DFT results

Calculations on Sn$_2$Ni$_3$Co [P$\bar{3}$m1] (-1.2% biaxial strain in the (0001) plane) with r²SCAN+rVV10 yield a calculated band gap of 0.00 eV.
With SevenNet-l3i5 (machine-learned potential), we obtain for D019 InTi$_3$ (-0.5% uniaxial strain along [1-100]) a volume of 18.2 Å³/atom.
With DFT-PBEsol, we obtain for ordered Pd$_2$Al$_{1.5}$Ga$_{1.5}$ [Pm] (Pm order with 50% unlike pairs) a density of states within about 0.4 eV of the Fermi level of 0.259 states/eV per atom and an energy relative to the P2/c order of 1.765 meV/atom.
With hybrid DFT (HSE06), we obtain for TiPbSe$_3$ [Amm2] a calculated band gap of 0.95 eV.